Simulation summary

formula & space group & system & functional & remark & average outward movement of the atoms coordinating the defect site [Å] & maximum host-atom displacement Δr$_{max}$ [Å] \\
\hline
monoclinic Zn$_3$Al$_2$Sn$_3$N$_8$ & Pm & point defect $\mathrm{v_{N}}^{×}$ (site 3 of 8), 32 atoms/cell & r2SCAN & - & 0.097 & 0.248 \\
Mg2Pt4AlSi3 & P-4m2 & neutral Al vacancy, 40-atom cell & r2SCAN & - & -0.044 & 0.155 \\
monoclinic LaGaSe$_2$ & C2 & point defect $\mathrm{Se_{Ga}}^{×}$, 32 atoms/cell & r2SCAN & - & 0.324 & 0.500 \\
tetragonal Sc$_2$Pt$_2$In & P4/mbm & point defect $\mathrm{v_{Sc}}^{×}$, 30 atoms/cell & r2SCAN & - & -0.095 & 0.161 \\
Nb2IrCo3 & P63/mmc & neutral Nb vacancy, 36-atom cell & r2SCAN & doubtful: the cells may be in different spin or electronic states, so their differences needn't come from the stated change & -0.047 & 0.212 \\
monoclinic Ba$_2$AlTe$_4$ & P2$_1$/m & point defect $\mathrm{v_{Te}}^{×}$ (site 2 of 3), 28 atoms/cell & r2SCAN & - & -0.504 & 0.579 \\
trigonal TlCdSbBr$_6$ & P312 & point defect $\mathrm{v_{Br}}^{×}$, 27 atoms/cell & r2SCAN & - & 0.074 & 0.502 \\
trigonal TaWV$_2$S$_8$ & P3m1 & point defect $\mathrm{Va_{S}}^{×}$ (site 6 of 8), 36 atoms/cell & rev-vdW-DF2 & - & 0.355 & 1.398 \\